First-principles data

According to HSE, Cl on O's site in a stack of amorphous Ta2O5 between TiN(001) electrodes with 5.2 more O per nm² (d = 2.2 Å from the electrode's outermost plane, interface 1, 1 Ta + 1 Ti coordination, 8.6×10¹³ cm^-2) (remark: one site in one model; not checked against measurements) has a defect formation energy for electrons exchanged with the electrode Fermi level, with respect to Cl2 and O2 molecules of 2.94 eV.
According to LAK, O interstitial in a monoclinic HfO2(010) stack sandwiched between TiN(001) electrodes, with 7.5 more O atoms per nm² (in monoclinic HfO2, 8.1 Å from the outermost electrode plane at interface 1, 9.4×10¹³ cm⁻²) (remark: one site in one model; a lone defect's would differ; only one void was searched; not checked against measurements) has an E^f at EF of the metal electrode, vs. O2 molecules of -0.14 eV.
At the GGA-PBEsol level, Al replacing N in the TiN(001) / a-ZrO2 / TiN(001) stack with 5.2 O atoms per nm² in excess (1.8 Å from the electrode's outer plane at interface 1, at a site bonded to 5 Ti, 8.6×10¹³ per cm²) (remark: one site in one model; the defect moves or rebonds away from this site; includes another atom's leaving its site; includes a wider rearrangement of the stack; not checked against measurements) shows a formation energy at the electrode's Fermi level (against fcc Al and N2 molecules) of -1.80 eV.